First-principles data

crystal & space group & system & functional & remark & result \\
\hline
ScSH & P$\bar{6}$m2 & (11$\bar{2}$0) face, slab thickness = 3.5 Å & HSE03 & doubtful: it includes the strain energy of another functional's geometry & surface energy 0.74 J/m² \\
CuMnSeTe & Cm & neutral Se vacancy, 32-atom cell, from the pure elements & DFT-PBEsol & - & formation energy 2.95 eV \\
CaMg$_{2}$PBi & P3m1 & (11$\bar{2}$0) face, slab thickness = 8.9 Å & DFT-r2SCAN & - & ionization potential 4.37 eV \\
CdHg2S3 & I-4m2 & neutral S vacancy (next to 4 Hg), 30-atom cell, from the pure elements & r²SCAN+D3(BJ) & doubtful: it includes the strain energy of another functional's geometry & formation energy 1.65 eV \\